DFT results

According to GW (G0W0@PBEsol), InGa$_{2}$P$_{3}$ (space group Imm2, no. 44) has a calculated smallest direct gap of 1.711 eV.
According to GGA-PBE, CSi$_{2}$O$_{6}$ (space group C2, no. 5) has a bulk modulus of 81 GPa.
At the MACE-MPA-0+D3(BJ) (machine-learned potential) level, AlB$_{5}$N$_{6}$ (space group R32, no. 155) (+2% (0001) biaxial strain) shows an energy relative to the unstrained cell of 19.98 meV/atom and a mean in-plane stress, positive in tension of 16.45 GPa.
At the GGA-PBEsol level, antiperovskite Mn3ZnC (space group Pm-3m) (spins alternating (111) planes) (remark: doubtful: it includes the strain energy of another functional's geometry) shows an energy relative to the ferromagnetic start of 31.03 meV per Mn atom.
According to GGA-PBE, SnSiO$_{4}$ (space group C2, no. 5) (at a pressure of 12 GPa) has a volume of 12.4 Å³ per atom.
According to EAM (force field), CoPt$_{2}$Ni (space group P3m1, no. 156) has a volume of 13.0 Å³ per atom.
At the SevenNet-l3i5 (machine-learned potential) level, monoclinic CuGaSiO₄ (space group Cc) (remark: doubtful: it relaxed to a cell whose proportions differ from the given one's by over 8%) shows a formation energy of -1.75 eV per atom.
At the r²SCAN level, ScBiFe$_{2}$O$_{6}$ (space group R3, no. 146) (in the ferromagnetic phase) shows a calculated band gap of 0.00 eV.
At the GGA-PBEsol level, Ba$_{3}$Nb$_{2}$SnO$_{9}$ (space group Cmmm, no. 65) (lattice fixed to that of Ba$_{3}$Ti$_{2}$SnO$_{9}$) shows a density of states within about 0.4 eV of the Fermi level of 0.206 states/eV per atom.
According to HSE06@PBE, 3R-MoS2 (space group R3m) has a calculated band gap of 1.36 eV.
According to GGA-PBE, dicesium tin hexaiodide double perovskite has a calculated band gap of 0.20 eV.
According to SevenNet-0 (machine-learned potential), MnFePtNi$_{5}$ (space group Pmmm, no. 47) has a volume of 11.8 Å³ per atom.
According to r²SCAN, VSn2S6 (space group P-3m1) (at 1 GPa) has a net magnetic moment of 0.11 μB per atom.
According to GGA-PBEsol, Nb$_{4}$CN$_{3}$ (space group Imm2, no. 44) (+2.4% [010] uniaxial strain) has a density of states within about 0.2 eV of the Fermi level of 0.399 states/eV per atom, an energy relative to the unstrained cell of 14.05 meV/atom and a uniaxial stress, positive in tension of 17.34 GPa.
According to GGA-PBEsol, SnMoO5 (space group Amm2) has a formation energy of -1.68 eV per atom.
At the PET-OMAD-S (machine-learned potential) level, CaCuP (space group P6$_{3}$/mmc, no. 194) shows a formation energy of -0.90 eV per atom.
At the r²SCAN level, a two-dimensional structure of Sn$_{5}$S$_{9}$Se (in-plane strain: +1%, biaxial) shows a calculated band gap of 1.53 eV.
At the GGA-PBE level, BaFeSTe (space group Pmm2, no. 25) shows a density of states within about 0.2 eV of the Fermi level of 0.905 states/eV per atom, a spin polarisation near the Fermi level of -59.05 % and a largest spin moment on one atom of 2.529 μB.
At the r²SCAN level, CaCdSi$_{2}$O$_{6}$ (space group C2/c, no. 15) shows a lowest optical phonon at the zone centre (negative if imaginary) of 77.22 cm⁻¹, a mean electronic relative permittivity of 3.036 and a long-wavelength refractive index (mean over directions) of 1.742.
According to r²SCAN, Ga$_{2}$AsBi (space group P$\bar{4}$m2, no. 115) (lattice fixed to that of Ga$_{2}$AsSb) has a calculated band gap of 0.00 eV.
At the GGA-PBE level, RuCo7 (space group Amm2) (+1% uniaxial strain along [010]) shows a lattice constant a of 2.525 Å, a lattice constant b of 8.219 Å, a lattice constant c of 8.720 Å, a density of 9.426 g/cm³, a mean distance to the nearest neighbour of 2.471 Å and a shortest distance from Ru to its first shell of neighbours of 2.525 Å.
According to DFT-LDA, SrCaO2 (space group R-3m) (remark: doubtful: the differences between the cells may be largely numerical noise or rounding) has a mean electron effective mass of 0.53 electron masses.
According to MEAM (force field), B2 AlPd (space group Pm-3m) (-0.8% uniaxial strain along [110]) (remark: without LO-TO splitting) has a highest zone-center phonon frequency of 262 cm⁻¹.
According to GGA-PBEsol, MnFe$_{7}$B$_{4}$ (space group Cmm2, no. 35) (+1.2% (001) biaxial strain) has a density of states within about 0.4 eV of the Fermi level of 0.914 states/eV per atom, a spin polarisation near the Fermi level of -1.77 %, a largest spin moment on one atom of 1.779 μB, an energy relative to the unstrained cell of 3.542 meV/atom and a mean in-plane stress, positive in tension of 5.635 GPa.